{"formula": "Pb4SSe2Te", "sg": "P2/m", "case": "-0.8% biaxial strain in the (001) plane", "xc": "GFN1-xTB (tight binding)", "volume [Å³/atom]": 26.2}
{"formula": "tetragonal Mg₄Ga₄PN₃", "sg": "No. 107", "xc": "r²SCAN", "volume [Å³/atom]": 14.5}
{"formula": "D0c Pt₃Al", "xc": "optPBE-vdW", "volume [Å³/atom]": 15.3}
{"formula": "LiAgTeBr6", "sg": "R3", "xc": "rVV10", "volume [Å³/atom]": 28.7}
{"formula": "In2H2IBr3", "sg": "P3m1", "xc": "r2SCAN+D3(BJ)", "volume [Å³/atom]": 22.1}
{"formula": "MnCoGa", "sg": "I4mm", "xc": "HSE06", "remark": "doubtful", "volume [Å³/atom]": 13.6}
{"formula": "orthorhombic MgZn₃STe₃", "sg": "No. 25", "xc": "MS0", "volume [Å³/atom]": 27.0}
{"formula": "FrYTe2", "sg": "P63/mmc", "xc": "optB86b-vdW", "volume [Å³/atom]": 39.3}